DFT-LDA run on PbAl2ZrO6 (P4/mmm) (remark: doubtful: it includes the strain energy of another functional's geometry) finished: ΔH_f = -2.9 eV per atom
r2SCAN meta-GGA run on MgGe2TeO6 (Fm-3m) (remark: doubtful) finished: harmonic average of the effective mass of holes over crystal directions = 1.296 m₀
HSE06@PBE run on Cs2Ge2Cl3Br3 (P4mm) finished: calculated lowest direct band-gap energy E_dir = 1.025 eV
PET-OMat-S+D3(BJ) (machine-learned potential) run on Ge3S5Se (P3m1) finished: bulk modulus = 44 GPa
SevenNet-0 (machine-learned potential) run on PbFeCO2 (P4/mmm) finished: C44 = 42.30 GPa
PBE+D3(BJ) run on BiSbSeTe2 (R3m), +1.5% biaxial strain in the (0001) plane, other dimensions held finished: lowest q = 0 optical phonon frequency ν_opt (minus sign if imaginary) = 42.63 cm⁻¹
DFT (PBE) run on CrTiCN (Cm), +3.6% axial strain in the [010] direction finished: magnetization M = 0.0 μB per atom
DFT (PBE) run on IrCu (P-6m2) finished: D_calc = 15.71 g/cm³, ⟨d_NN⟩ = 2.667 angstrom, length of lattice vector a = 2.681 angstrom, c lattice constant = 4.344 angstrom, mean bond length between the Ir site and its 12 nearest neighbours = 2.674 angstrom
DFT (PBE) run on MnS (I-4m2), (001) biaxial strain, ε_∥ = -2.25%, ε_⊥ = 0 finished: calculated band gap E_g = 0.9 eV
HSE03 run on ordered Sc0.75In0.25N (C2/m) finished: calculated lowest direct band-gap energy E_dir = 2.284 eV
r2SCAN meta-GGA run on InLiO (P4222), at 8 GPa finished: calculated band gap E_g = 0.0 eV
DFT-LDA run on ordered Hf0.5Zr0.5Se2, two-dimensional crystal finished: ionization potential (IP) = 5.7 eV